PdAuSn<sub>8</sub> (#21), (010)-oriented surface, film thickness 17.4 Å by SevenNet-0 (machine-learned potential) => surface energy per unit area 0.18 J/m²
brookite TiO2 (Pbca), (010) surface, 9.3 Å film by optB88-vdW (remark: doubtful: it includes the strain energy of another functional's geometry) => surface energy per unit area 1.28 J/m² [experimental value: TiO2 (brookite, Pbca): mean surface energy = 1 J/m² (calorimetry)]
PbCd4S5 (C2/m), (010) surface, 3.9 Å film by WC => surface energy per unit area 0.49 J/m²
ordered W<sub>0.5</sub>Mo<sub>1.5</sub>N (#44), (100)-oriented surface, film thickness 8.4 Å by DFT (PBE) => surface energy per unit area 2.02 J/m²
ordered Ga<sub>0.2</sub>Al<sub>0.8</sub>As (#44), (100)-oriented surface, film thickness 4.1 Å by MACE-MPA-0 (machine-learned potential) => surface energy per unit area 0.61 J/m²
MgCdZn<sub>2</sub>O<sub>4</sub> (#38), (010)-oriented surface, film thickness 11.8 Å by CHGNet 0.3.0 (machine-learned potential) => surface energy per unit area 1.72 J/m²
palladium monoselenide (PdSe) (#194), (10-10)-oriented surface, film thickness 6.6 Å by PW91 (remark: doubtful: it includes the strain energy of another functional's geometry) => surface energy per unit area 0.43 J/m²
Cs2O (R-3m), (11-20) surface, 8.5 Å film by DFT (PBE) => surface energy per unit area 0.13 J/m²
zinc-blende mercury(II) sulfide, (110)-oriented surface, film thickness 6.2 Å by DFT (PBEsol) => surface energy per unit area 0.27 J/m²
B1 zirconium(III) nitride, (001)-oriented surface, film thickness 6.9 Å by DFT (PBE) => surface energy per unit area 1.36 J/m²
rock-salt sodium bromide, (110)-oriented surface, film thickness 12.5 Å by DFT (PBE) (remark: doubtful: it includes the strain energy of another functional's geometry) => surface energy per unit area 0.25 J/m² [experimental value: NaBr (Fm-3m): surface energy = 0.178 J/m² ((001) face, extrapolated to 0 K, cleavage or contact angle)]
AlBN2 (P3m1), (11-20) surface, 5.7 Å film by PET-OMat-S (machine-learned potential) => surface energy per unit area 0.54 J/m²
ordered KCl<sub>0.5</sub>Br<sub>0.5</sub> (#166), (11-20)-oriented surface, film thickness 6.6 Å by DFT (LDA) => surface energy per unit area 0.33 J/m²
cubic cesium hexaiodozirconate, (111)-oriented surface, film thickness 20.0 Å by DFT (PBEsol) => surface energy per unit area 0.06 J/m²
MoNi (#123), (110)-oriented surface, film thickness 9.2 Å by DFT (PBE) (remark: doubtful: it includes the strain energy of another functional's geometry) => surface energy per unit area 2.53 J/m²
LaTiGe2 (Cmcm), (001) surface, 6.2 Å film by SevenNet-l3i5 (machine-learned potential) => surface energy per unit area 1.03 J/m²
CaPbTe<sub>2</sub> (#166), (11-20)-oriented surface, film thickness 6.8 Å by RPBE (remark: doubtful: it includes the strain energy of another functional's geometry) => surface energy per unit area 0.46 J/m²
rutile tin(IV) oxide, (001)-oriented surface, film thickness 6.4 Å by vdW-DF-cx (remark: doubtful: it includes the strain energy of another functional's geometry) => surface energy per unit area 1.97 J/m²
zinc telluride (ZnTe) (#186), (10-10)-oriented surface, film thickness 8.7 Å by PBE+D4 (remark: doubtful: it includes the strain energy of another functional's geometry) => surface energy per unit area 0.66 J/m² [experimental value: ZnTe (F-43m): surface energy = 0.56 J/m² ((110) face, fracture energy, fracture experiments)]
zinc-blende aluminium arsenide (#216), (110)-oriented surface, film thickness 14.1 Å by DFT (r2SCAN) (remark: doubtful: it includes the strain energy of another functional's geometry) => surface energy per unit area 0.87 J/m²
ordered Mg<sub>0.8</sub>Zn<sub>0.2</sub>O (#12), (100)-oriented surface, film thickness 4.3 Å by DFT (LDA) (remark: doubtful: it includes the strain energy of another functional's geometry) => surface energy per unit area 3.38 J/m²
rutile hafnium(IV) oxide (#136), (001)-oriented surface, film thickness 6.4 Å by DFT (PBEsol) => surface energy per unit area 1.72 J/m²
LiGaSSe (#31), (100)-oriented surface, film thickness 9.7 Å by DFT (r2SCAN) (remark: doubtful: it includes the strain energy of another functional's geometry) => surface energy per unit area 0.31 J/m²
LiCuS<sub>2</sub> (#58), (100)-oriented surface, film thickness 5.8 Å by MACE-MPA-0 (machine-learned potential) => surface energy per unit area 0.17 J/m²